According to GGA-PBE, YAl₂BSb₄ (P3m1) (same cell size and shape as ScAl₂BSb₄) has a calculated Eg of 0.00 eV. At the GGA-PBEsol level, ordered Sn₀.₅Ge₀.₅O₂ (Pmn2₁) ((010) in-plane biaxial strain of -3%) shows a calculated Eg of 1.17 eV. At the GW (G₀W₀@PBE) level, ZrWO₅ (Pm) ((001) in-plane biaxial strain of +2%) shows a calculated Eg of 1.96 eV. According to HSE, a two-dimensional crystal of ordered Sn₀.₅Si₀.₅SSe (same cell size and shape as SnGeS₂Se₂) has a calculated Eg of 0.96 eV. At the GGA-PBEsol level, Pb₂SrP₂O₈ (R-3m) shows a calculated Eg of 3.95 eV. At the DFT-LDA level, a sheet of TiSnS4 shows a calculated Eg of 0.00 eV. According to PBEsol+D3, ordered In₀.₅Ga₀.₅Te (P-6m2) (remark: doubtful: the gap is so narrow that the bands may be crossed or inverted) has a calculated Eg of 0.09 eV. At the GGA-PBE level, a two-dimensional crystal of Hf₆S₁₀TeSe (in-plane strain: +2%, biaxial) shows a calculated Eg of 0.92 eV. In the lab, CdSnO3 (R-3) shows a band gap of 3.07 eV (ilmenite). At the HSE06@PBE level, ilmenite CdSnO3 (R-3) shows a calculated Eg of 2.72 eV. According to GW (G₀W₀@PBE), HfPtSi (F-43m) has a calculated Eg of 1.65 eV. According to PBE+D3(BJ), LiBe₂BO₃F₂ (R32) has a calculated Eg of 6.29 eV. According to RPBE, GeWO5 (Amm2) has a calculated Eg of 0.00 eV. According to GGA-PBEsol, NiV₂S₄ (C2/m) ([100]–[010] shear strain: +3.38%) has a calculated Eg of 0.00 eV. According to HSE06@PBE, In₂YAlN₄ (P3m1) ((0001) in-plane biaxial strain of +2.25%) has a calculated Eg of 1.53 eV. At the HSE06@PBE level, InGa₅N₆ (Cm) (+2% (001) biaxial strain, out-of-plane dimension fixed) shows a calculated Eg of 1.96 eV. Experiment gives unstrained NaNO2 (Imm2) an optical gap of 3.14 eV (single crystal, 298 K, approximate, optical absorption edge). At the HSE06@PBE level, ferroelectric sodium nitrite (uniaxial strain ε = -1% along [010]) shows a calculated Eg of 4.42 eV.